| formula | symmetry | case | functional | long-wave refractive index by DMFT |
|---|---|---|---|---|
| Ca₂NiSbO₆ | P1̄ | double counting: following, bands: r2scan, kelvin: 600, wavelength: 633 | r2SCAN+DMFT at 600 K with a U on the anions, paramagnetic, at long wavelengths | 2.53 |
| LiPdCrO4 | P4122 | double counting: following, bands: r2scan, kelvin: 600, wavelength: 633 | r2SCAN+DMFT at 600 K with no U on the anions, paramagnetic, at long wavelengths | 2.69 |
| Mg3VO4 | P2/c | - | r2SCAN+DMFT at 600 K with no U on the anions, paramagnetic, at long wavelengths | 1.82 |
| chromium(III) sulfate (Cr₂(SO₄)₃) | R3̄ | - | r2SCAN+DMFT at 600 K with no U on the anions, paramagnetic, at long wavelengths | 1.75 |
| CaV2O5 | Pmmn | - | r2SCAN+DMFT at 600 K with no U on the anions, paramagnetic, at long wavelengths | 2.24 |
| YTi₂O₅ | Pmn2₁ | - | r2SCAN+DMFT at 600 K with no U on the anions, paramagnetic, at long wavelengths | 2.10 |
| TiNbO₄ | Pc | double counting: following, bands: r2scan, kelvin: 600, wavelength: 633 | r2SCAN+DMFT at 600 K with no U on the anions, paramagnetic, at long wavelengths | 2.70 |
| NiPdO₃ | R3̄ | double counting: following, bands: r2scan, kelvin: 600, wavelength: 633 | r2SCAN+DMFT at 600 K with no U on the anions, paramagnetic, at long wavelengths | 3.34 |
| Mn₂PtO₆ | Pnnm | - | PBEsol+DMFT at 600 K with no U on the anions, paramagnetic, at long wavelengths | 3.24 |
| Ni₇O₈ | Fm3̄m | double counting: following, bands: r2scan, kelvin: 600, wavelength: 633 | r2SCAN+DMFT at 600 K with no U on the anions, paramagnetic, at long wavelengths | 2.65 |
| MnCrVO6 | P21 | - | r2SCAN+DMFT at 600 K with no U on the anions, paramagnetic, at long wavelengths | 2.93 |
| BiVO₃ | P2₁/c | double counting: following, bands: r2scan, kelvin: 600, wavelength: 633 | r2SCAN+DMFT at 600 K with a U on the anions, paramagnetic, at long wavelengths | 2.32 |
| Mn₂PdO₆ | Pnma | - | PBEsol+DMFT at 600 K with no U on the anions, paramagnetic, at long wavelengths | 3.23 |
| iron(II) molybdate (FeMoO₄) | P1̄ | double counting: following, bands: pbesol, kelvin: 600, wavelength: 633 | PBEsol+DMFT at 600 K with no U on the anions, paramagnetic, at long wavelengths | 2.67 |
| low-temperature tetragonal La₂NiO₄ | - | double counting: fixed, bands: r2scan, kelvin: 600, wavelength: 633 | r2SCAN+DMFT at 600 K with no U on the anions and a fixed double counting, paramagnetic, at long wavelengths | 2.59 |
| Ni₄V₂O₉ | P3̄c1 | double counting: following, bands: r2scan, kelvin: 600, wavelength: 633 | r2SCAN+DMFT at 600 K with no U on the anions, paramagnetic, at long wavelengths | 2.41 |